{"compound": "dicobalt hexacarbonyl tert-butylacetylene adsorbed on Ir(111), with a quarter layer of O in fcc hollows (2×2)", "system": "coverage 0.98 per nm², intact", "method": "vdW-DF2", "remark": "at best metastable, as a reacted form is lower in r2SCAN+rVV10", "shortest bond from adsorbate C to surface Ir [Å]": 2.13}
{"compound": "CH3CHCHCCH adsorbed on Al/Ir-terminated IrAl(110)", "method": "rev-vdW-DF2", "shortest bond from adsorbate C to surface Ir [Å]": 2.08, "shortest bond from adsorbate C to surface Al [Å]": 2.23, "longest C-C bond length within the adsorbate [Å]": 1.52}
{"compound": "surface-bound CH2CCH2 on IrSi (011) in the b < a < c axis setting, Si-terminated", "method": "rev-vdW-DF2", "shortest bond from adsorbate C to surface Ir [Å]": 2.27, "shortest bond from adsorbate C to surface Si [Å]": 1.91, "longest C-H bond length within the adsorbate [Å]": 1.10, "longest C-C bond length within the adsorbate [Å]": 1.53}